At the r²SCAN+rVV10 level, SrCa3Pd in Pmn21 shows a CIELAB lightness of 87, a color coordinate a* of -1, a CIE b* of 9 and a chroma C* of 9. According to r²SCAN+rVV10, Cs2LiZrBr6 in R-3m has a shortest Zr–Br bond length of 2.70 angstrom, a shortest Li–Br bond length of 2.71 angstrom and a shortest Cs–Br bond length of 3.83 angstrom. At the r²SCAN level, MgV2Rh9 in P4/mmm shows a B_0 of 239 GPa. According to r²SCAN, BaNiIn3 in I4mm has a bare intraband plasma frequency ħω_p of 4.62 eV, a minimum unscreened plasma energy over polarizations of 4.27 eV, a lowest plasmon energy of 10.79 eV, a plasmonic quality factor −ε_1/ε_2 at 633 nm of 0.19, an opaque-surface solar absorptance α_sol of 40 % and a visible light transmission (VLT) through a 10 nm film of 30 %. At the r²SCAN level, Ni5Te4 in I4/m shows a partial DOS of Ni 3d states at E_F per eV and Ni atom of 0.77, a partial DOS of Te 5s states at E_F per eV and Te atom of 0.028 and a partial DOS of Te 5p states at E_F per eV and Te atom of 0.52. At the r²SCAN level, TlCuTiSe3 in P21/m shows an average QTAIM atomic volume of Tl of 30.1 Å³, an average QTAIM atomic volume of Cu of 13.1 Å³, an average QTAIM atomic volume of Ti of 9.8 Å³ and an average QTAIM atomic volume of Se of 28.7 Å³. At the r²SCAN level, La2MgNi4Ge3 in P-4m2 shows a magnitude of e²qQ/h at the Mg site of 4.63 MHz and a maximum magnesium nuclear quadrupole resonance (NQR) frequency of 1.39 MHz. At the r²SCAN level, Ca2Co3Rh2B4 in Fmmm shows a hyperbolic bandwidth of 0.00 eV and a mean interband ε″ (800–2500 nm) of 28.